An ordered monolayer of the phosphonic acid C6H2F5O3P (R-PO(OH)2 → RPO3H* + H*, R = pentafluorophenyl, H* on a surface anion) on bare monoclinic WO3(001) was studied in BEEF-vdW on rev-vdW-DF2 geometries (remark: this kind of calculation missed its lab check; at one density or more, protons moved, so the layer isn't quite the equation's product), where its packing density with the lowest energy per molecule (out of 1.84 and 3.69) equals 1.84 molecules/nm².
An ordered monolayer of the phosphonic acid C11H25O3P (R-PO(OH)2 → RPO3H* + ½ H2, R = undecyl) on Au(111) (clean surface) was studied in BEEF-vdW on rev-vdW-DF2 geometries (remark: this kind of calculation missed its lab check; without the herringbone reconstruction), where its packing density with the lowest energy per molecule (out of 3.43, 3.92 and 4.58) equals 3.43 molecules/nm².
Within rev-vdW-DF2, an ordered monolayer of the phosphonic acid C11H23O3P (R-PO(OH)2 → RPO3H* + ½ H2, R = undec-10-enyl) on Ta(110) (clean surface) (remark: this kind of calculation missed its lab check) is found to have a packing density with the lowest energy per molecule (out of 3.72, 4.35 and 5.21) of 3.72 molecules/nm².
Within optB88-vdW on rev-vdW-DF2 geometries, an ordered monolayer of the carboxylic acid C19H38O2 (R-COOH → RCOO* + H*, R = octadecyl, H* on a surface anion) on clean (1-102) facet of α-phase Al2O3 (remark: this kind of calculation missed its lab check) is found to have a packing density with the lowest energy per molecule (out of 2.74 and 4.11) of 4.11 molecules/nm².
An ordered monolayer of the thiol C11H25NS (R-SH → RS* + ½ H2, R = 11-aminoundecyl) on bare NiAl(110) was studied in r2SCAN+rVV10 on rev-vdW-DF2 geometries (remark: this kind of calculation missed its lab check), where its packing density with the lowest energy per molecule (out of 3.46 and 4.33) equals 3.46 molecules/nm².
An ordered monolayer of the thiol C8H18S (R-SH → RS* + ½ H2, R = octyl) on bare WC(0001), ending in W was studied in BEEF-vdW on rev-vdW-DF2 geometries (remark: this kind of calculation missed its lab check), where its packing density with the lowest energy per molecule (out of 3.9, 4.55 and 5.47) equals 3.90 molecules/nm².
Within rev-vdW-DF2, an ordered monolayer of C6H6O (R-OH → RO* + ½ H2, R = phenyl) on Cu(100) (clean surface) (remark: this kind of calculation missed its lab check) is found to have a packing density with the lowest energy per molecule (out of 3.94, 4.51 and 5.26) of 3.94 molecules/nm².
An ordered monolayer of the phosphonic acid C4H11O3P (R-PO(OH)2 → RPO3H* + ½ H2, R = butyl) on Ta-terminated (0001) face of θ-TaN was studied in r2SCAN+rVV10 on rev-vdW-DF2 geometries (remark: this kind of calculation missed its lab check; at one density or more, a head's P has sunk onto the metal, so it's no plain phosphonate; at one density or more, a proton has passed between the heads, so the equation gives their average form; at one density or more, a packing that reacted further is lower, so the layer may not last), where its packing density with the lowest energy per molecule (out of 3.36, 3.84 and 4.48) equals 3.84 molecules/nm².
Within optB88-vdW on rev-vdW-DF2 geometries, an ordered monolayer of the amine C8H19N (R-NH2 → RNH2*, R = octyl) on clean β-Ga2O3 (010) surface (remark: this kind of calculation missed its lab check; at one density or more, includes a rearrangement of the surface) is found to have a packing density with the lowest energy per molecule (out of 1.46, 2.91 and 4.37) of 1.46 molecules/nm².
An ordered monolayer of the alkyne C20H38 (R-C≡CH → RCC* + ½ H2, R = octadecyl) on Pt(111) (clean surface) was studied in optB88-vdW on rev-vdW-DF2 geometries (remark: this kind of calculation missed its lab check; at one density or more, includes a rearrangement of the surface), where its packing density with the lowest energy per molecule (out of 3.75, 4.28 and 5) equals 3.75 molecules/nm².
Within r2SCAN+rVV10 on rev-vdW-DF2 geometries, an ordered monolayer of the thiol C7H8S (R-SH → RS* + ½ H2, R = benzyl) on Rh(111) (clean surface) (remark: this kind of calculation missed its lab check) is found to have a packing density with the lowest energy per molecule (out of 3.22, 4.02 and 4.6) of 3.22 molecules/nm².
An ordered monolayer of the phosphonic acid C11H25O3P (R-PO(OH)2 → RPO3H* + ½ H2, R = undecyl) on Ir(111) (clean surface) was studied in BEEF-vdW on rev-vdW-DF2 geometries (remark: this kind of calculation missed its lab check), where its packing density with the lowest energy per molecule (out of 3.93, 4.49 and 5.24) equals 4.49 molecules/nm².
Within optB88-vdW on rev-vdW-DF2 geometries, an ordered monolayer of the carboxylic acid C9H18O2 (R-COOH → RCOO* + H*, R = octyl, H* on a surface anion) on bare rutile GeO2(110) (remark: this kind of calculation missed its lab check; sensitive to the slab's thickness; at one density or more, protons moved, so the layer isn't quite the equation's product) is found to have a packing density with the lowest energy per molecule (out of 2.8, 3.74 and 4.2) of 3.74 molecules/nm².
An ordered monolayer of the amine C10H6F17N (R-NH2 → RNH2*, R = 1H,1H,2H,2H-perfluorodecyl) on Co(0001) (clean surface) was studied in optB88-vdW on rev-vdW-DF2 geometries (remark: this kind of calculation missed its lab check), where its packing density with the lowest energy per molecule (out of 2.72, 3.17 and 3.81) equals 3.17 molecules/nm².
Within r2SCAN+rVV10 on rev-vdW-DF2 geometries, an ordered monolayer of the phosphonic acid C6H7O3P (R-PO(OH)2 → RPO3H* + H*, R = phenyl, H* on a surface anion) on bare rutile SnO2(110) (remark: this kind of calculation missed its lab check; sensitive to the slab's thickness; at one density or more, not every molecule is bonded to the surface; at one density or more, protons moved, so the layer isn't quite the equation's product; at one density or more, a proton has passed between the heads, so the equation gives their average form) is found to have a packing density with the lowest energy per molecule (out of 2.33, 3.11 and 4.66) of 2.33 molecules/nm².
An ordered monolayer of the phosphonic acid C12H27O3P (R-PO(OH)2 → RPO3H* + ½ H2, R = dodecyl) on bare CoSi2(111), ending in a Si-Co-Si trilayer was studied in BEEF-vdW on rev-vdW-DF2 geometries (remark: this kind of calculation missed its lab check; at one density or more, a proton has passed between the heads, so the equation gives their average form; at one density or more, includes a rearrangement of the surface), where its packing density with the lowest energy per molecule (out of 3.28 and 4.1) equals 4.10 molecules/nm².
Within rev-vdW-DF2, an ordered monolayer of the amine C8H19N (R-NH2 → RNH2*, R = octyl) on bare RuO2(110) surface (remark: this kind of calculation missed its lab check; r2SCAN+rVV10's magnetism here may be an artefact; at one density or more, without spin, though the layer may be magnetic) is found to have a packing density with the lowest energy per molecule (out of 2.55, 3.4 and 5.1) of 2.55 molecules/nm².
An ordered monolayer of the phosphonic acid C11H26NO3P (R-PO(OH)2 → RPO3H* + H*, R = 11-aminoundecyl, H* on a surface anion) on bare rutile TiO2(110) was studied in BEEF-vdW on rev-vdW-DF2 geometries (remark: this kind of calculation missed its lab check; sensitive to the slab's thickness; at one density or more, not every molecule is bonded to the surface; at one density or more, protons moved, so the layer isn't quite the equation's product), where its packing density with the lowest energy per molecule (out of 2.61, 3.49 and 5.23) equals 2.61 molecules/nm².
Within rev-vdW-DF2, an ordered monolayer of the carboxylic acid C19H38O2 (R-COOH → RCOO* + H*, R = octadecyl, H* on a surface anion) on bare tetragonal SrTiO3(001), SrO-ended (remark: this kind of calculation missed its lab check) is found to have a packing density with the lowest energy per molecule (out of 3.3 and 4.95) of 3.30 molecules/nm².
Within BEEF-vdW on rev-vdW-DF2 geometries, an ordered monolayer of the alkyne C12H5F17 (C-H* + R-C≡CH → C-CH=CHR*, R = 1H,1H,2H,2H-perfluorodecyl) on diamond(111), with one H on each top C atom (remark: this kind of calculation missed its lab check) is found to have a packing density with the lowest energy per molecule (out of 2.61, 3.04 and 3.65) of 3.04 molecules/nm².
An ordered monolayer of the phosphonic acid C12H27O3P (R-PO(OH)2 → RPO3H* + ½ H2, R = dodecyl) on Ni(111) (clean surface) was studied in r2SCAN+rVV10 on rev-vdW-DF2 geometries (remark: this kind of calculation missed its lab check), where its packing density with the lowest energy per molecule (out of 3.21, 3.85 and 4.81) equals 4.81 molecules/nm².
Within optB88-vdW on rev-vdW-DF2 geometries, an ordered monolayer of the thiol C6H6S (R-SH → RS* + H*, R = phenyl, H* on a surface anion) on bare MgO(100) (remark: this kind of calculation missed its lab check; at one density or more, protons moved, so the layer isn't quite the equation's product) is found to have a packing density with the lowest energy per molecule (out of 3.25, 3.79 and 4.55) of 4.55 molecules/nm².
An ordered monolayer of the silanetriol C12H12O3Si (O-H* + R-Si(OH)3 → O-Si(OH)2R* + H2O, R = biphenyl-4-yl) on hexagonal 4H-SiC(0001) with one OH per top-layer Si was studied in BEEF-vdW on rev-vdW-DF2 geometries (remark: this kind of calculation missed its lab check; on the hexagonally stacked one of this polytype's two terraces; the silanes aren't cross-linked; at one density or more, a packing that reacted further is lower, so the layer may not last), where its packing density with the lowest energy per molecule (out of 3.49, 4.07 and 4.88) equals 3.49 molecules/nm².
Within rev-vdW-DF2, an ordered monolayer of the silanetriol C10H7F17O3Si (O-H* + R-Si(OH)3 → O-Si(OH)2R* + H2O, R = 1H,1H,2H,2H-perfluorodecyl) on hydroxylated wurtzite ZnO(0001), with 5.6 bridging OH per nm² (remark: this kind of calculation missed its lab check; the polar slab has an unscreened field; the silanes aren't cross-linked; at one density or more, protons moved, so the layer isn't quite the equation's product; at one density or more, includes a rearrangement of the surface) is found to have a packing density with the lowest energy per molecule (out of 2.22, 2.77 and 3.7) of 2.77 molecules/nm².
An ordered monolayer of the phosphonic acid C6H2F5O3P (R-PO(OH)2 → RPO3H* + ½ H2, R = pentafluorophenyl) on Al(111) (clean surface) was studied in BEEF-vdW on rev-vdW-DF2 geometries (remark: this kind of calculation missed its lab check), where its packing density with the lowest energy per molecule (out of 2.9, 3.63 and 4.15) equals 3.63 molecules/nm².
Within BEEF-vdW on rev-vdW-DF2 geometries, an ordered monolayer of the carboxylic acid C12H25NO2 (R-COOH → RCOO* + H*, R = 11-aminoundecyl, H* on a surface anion) on bare monoclinic HfO2(-111) (remark: this kind of calculation missed its lab check) is found to have a packing density with the lowest energy per molecule (out of 2.29 and 4.58) of 2.29 molecules/nm².
An ordered monolayer of the amine C18H39N (R-NH2 → RNH2*, R = octadecyl) on bare β-Mo2N(001) was studied in BEEF-vdW on rev-vdW-DF2 geometries (remark: this kind of calculation missed its lab check; r2SCAN+rVV10's magnetism here may be an artefact), where its packing density with the lowest energy per molecule (out of 3.69 and 5.54) equals 3.69 molecules/nm².
Within BEEF-vdW on rev-vdW-DF2 geometries, an ordered monolayer of the carboxylic acid C7H5F9O2 (R-COOH → RCOO* + ½ H2, R = 1H,1H,2H,2H-perfluorohexyl) on bare Ru(0001) (remark: this kind of calculation missed its lab check) is found to have a packing density with the lowest energy per molecule (out of 2.27, 2.65 and 3.17) of 3.17 molecules/nm².
Within BEEF-vdW on rev-vdW-DF2 geometries, an ordered monolayer of the amine C6H7N (R-NH2 → RNH2*, R = phenyl) on bare hex-La2O3(0001) (remark: this kind of calculation missed its lab check) is found to have a packing density with the lowest energy per molecule (out of 2.99, 3.74 and 4.99) of 2.99 molecules/nm².
An ordered monolayer of the alcohol C18H38O (R-OH → RO* + ½ H2, R = octadecyl) on bare RuAl(110) was studied in optB88-vdW on rev-vdW-DF2 geometries (remark: this kind of calculation missed its lab check; r2SCAN+rVV10's magnetism here may be an artefact), where its packing density with the lowest energy per molecule (out of 3.19, 3.99 and 5.32) equals 3.99 molecules/nm².
An ordered monolayer of the phosphonic acid C10H6F17O3P (R-PO(OH)2 → RPO3H* + H*, R = 1H,1H,2H,2H-perfluorodecyl, H* on a surface anion) on bare monoclinic ZrO2(001) was studied in optB88-vdW on rev-vdW-DF2 geometries (remark: this kind of calculation missed its lab check; at one density or more, protons moved, so the layer isn't quite the equation's product; at one density or more, includes a rearrangement of the surface; at one density or more, the reference surface relaxed to a lower form), where its packing density with the lowest energy per molecule (out of 1.86, 2.48 and 3.73) equals 1.86 molecules/nm².